First-principles data

With r2SCAN meta-GGA, we obtain for ZnAc2O4 (#139) (-0.5% biaxial strain in the (001) plane) a hole effective mass (harmonic mean over directions) of 0.699 m0, a strain energy per atom of 0.676 meV/atom and an average in-plane stress (tensile positive) of -1.312 GPa.
Calculations on Cu2SnSiP4 (#40) with N12 (remark: doubtful: it includes the strain energy of another functional's geometry) yield an energy per atom referenced to the I-4 atomic arrangement of 12.63 meV/atom.